{"compound": "Ti2SrBaO6", "space_group": "I4mm", "system": "under biaxial strain of +1% in the (100) plane", "method": "rigid-ion Morse (force field)", "remark": "doubtful", "strain energy Es [meV/atom]": 2.646, "direction-averaged in-plane stress σip (positive for tension) [GPa]": 3.355}
{"compound": "Ni4Co3Fe3", "space_group": "P4mm", "method": "MACE-MPA-0 (machine-learned potential)", "atomic volume [Å^3/atom]": 11}